First-principles data

With DFT-r2SCAN, we obtain for CaMgTi2O6 (calcium magnesium titanium oxide) (R3) (remark: without LO-TO splitting) a top zone-centre optical mode of 747 cm^-1. With DFT-r2SCAN, we obtain for Ag2CdSiSe2S2 (C2) (remark: without LO-TO splitting) a top zone-centre optical mode of 493 cm^-1. With DFT-r2SCAN, we obtain for SnCN2 (P63/mmc) (remark: has imaginary modes; without LO-TO splitting) a top zone-centre optical mode of 2138 cm^-1. With r2SCAN+U, we obtain for Sm2MnTiO6 (samarium manganese titanium oxide) (P21/c) (remark: without LO-TO splitting) a top zone-centre optical mode of 670 cm^-1.